Relaxed structures from a DFT study of the recoil ejection of N from the surface of initially bare Cu(110), then modified (added N: 2.8 per nm²)

They can include metastable forms, forms that only their symmetry keeps from distorting, and reference structures, such as a clean host or a free molecule. Many lattices were held, and may come from another functional. Learned potentials proposed many of the starting structures, and made any amorphous part.

A slab (64 Cu and 2 N atoms), relaxed in r2SCAN with the first 24 atoms held:
66
Lattice="10.07 0 0 0 7.1206 0 0 0 23.1" pbc="T T F"
Cu 1.259 1.78 2
Cu 3.776 1.78 2
Cu 6.294 1.78 2
Cu 8.811 1.78 2
Cu 1.259 5.34 2
Cu 3.776 5.34 2
Cu 6.294 5.34 2
Cu 8.811 5.34 2
Cu 0 0 3.259
Cu 2.518 0 3.259
Cu 5.035 0 3.259
Cu 7.552 0 3.259
Cu 0 3.56 3.259
Cu 2.518 3.56 3.259
Cu 5.035 3.56 3.259
Cu 7.552 3.56 3.259
Cu 1.259 1.78 4.518
Cu 3.776 1.78 4.518
Cu 6.294 1.78 4.518
Cu 8.811 1.78 4.518
Cu 1.259 5.34 4.518
Cu 3.776 5.34 4.518
Cu 6.294 5.34 4.518
Cu 8.811 5.34 4.518
Cu 0 0 5.811
Cu 2.512 0 5.793
Cu 5.035 0 5.776
Cu 7.558 0 5.793
Cu 0 3.56 5.811
Cu 2.512 3.56 5.793
Cu 5.035 3.56 5.776
Cu 7.558 3.56 5.793
Cu 1.259 1.78 7.111
Cu 3.774 1.78 7.056
Cu 6.296 1.78 7.057
Cu 8.81 1.78 7.111
Cu 1.259 5.34 7.111
Cu 3.774 5.34 7.056
Cu 6.296 5.34 7.057
Cu 8.81 5.34 7.111
Cu 2.525 0 8.325
Cu 5.035 0 8.301
Cu 7.545 0 8.328
Cu 2.525 3.56 8.325
Cu 5.035 3.56 8.301
Cu 7.545 3.56 8.328
Cu 0 0 8.369
Cu 0 3.56 8.369
Cu 3.782 1.78 9.614
Cu 6.289 1.78 9.615
Cu 3.782 5.34 9.614
Cu 6.289 5.34 9.615
Cu 1.286 1.78 9.705
Cu 8.785 1.78 9.706
Cu 1.286 5.34 9.705
Cu 8.785 5.34 9.707
Cu 2.6 0 10.814
Cu 5.035 0 10.777
Cu 7.471 0 10.817
Cu 2.6 3.56 10.814
Cu 5.035 3.56 10.777
Cu 7.471 3.56 10.817
Cu 0.001 0 11.181
N 0.003 1.782 11.162
Cu 0.001 3.561 11.181
N 0.002 5.342 11.162
